First-principles data

[LAK on r2SCAN geometries] InGaZnO4 in the amorphous phase, O atom (bonded to 1 Ga and 2 Zn; to 1 Ga and 3 Zn without the defect; 2.64 Å from the defect) at an O vacancy holding one H (charge +1; as H on metal; the missing O was bonded to 1 In, 1 Ga and 1 Zn; nearest metals Ga at 1.8 Å, Zn at 2.1 Å, In at 2.4 Å, Zn at 3.0 Å and Ga at 3.5 Å) (remark: such values missed their lab check; a learned potential made the glass; includes a lasting rearrangement of the glass): ¹⁷O C_Q = 3.50 MHz
[harmonic transition-state theory on rev-vdW-DF2] ligand-loss step Al(N(CH3)2)3F(ad) → Al(N(CH3)2)2F(ad) + N(CH3)2(ad) on the Al-terminated Al3Ta(110) slab (remark: this method missed its lab check on barriers; the barrier may be too low, as DFT didn't follow the whole path): log10 k_fwd (s⁻¹) at 200 °C = 10.5, log10 k_fwd (s⁻¹) at 300 °C = 11.0, log10 k_fwd (s⁻¹) at 400 °C = 11.3, base-10 logarithm of the per-site reverse rate constant in s⁻¹ at 300 °C and unit coverages = 1.8
[transition-state theory on r2SCAN+rVV10] amorphous Al2O3 with 7.2 OH/nm², Mo(CO)6 adsorbed on a full inhibitor layer of CF3COOH (bound by CF3COOH + OH* → C2O2F3* + H2O; 3.6 per nm²), simulation cell cross-section 1.11 nm² (remark: not checked against measurements; one patch of a glass that a learned potential made; the slab has a lower form; with estimated vibrations): Arrhenius activation energy of molecular desorption at 250 °C = 0.52 eV, log10(ν_des / s⁻¹) for desorption of the intact molecule at 250 °C = 16.4, log10 of the molecular desorption rate constant in s⁻¹ at 150 °C = 10.2, log10 of the molecular desorption rate constant in s⁻¹ at 250 °C = 11.4, log10 of the molecular desorption rate constant in s⁻¹ at 350 °C = 12.2
[rev-vdW-DF2 on r2SCAN+rVV10 geometries] silicon-rich a-SiN:H ([H] = 13 at.%, cell composition Si52N56H16), reaction Si-N + H2O → Si-OH + H-N of one molecule with one Si-N bond, a single 1.75 Å bond taken as typical, Si under attack has 1 Si–H and 3 Si–N bonds, leaving N bridges 3 Si with angles of 108° and 125° to the attacked bond (remark: barely checked against measurements; the glass is a bond-switching model; probably about 0.2 eV too low, to judge by coupled cluster on molecules; the attacked bond doesn't fully break): E(TS) − E(free molecule) − E(empty glass) = 1.27 eV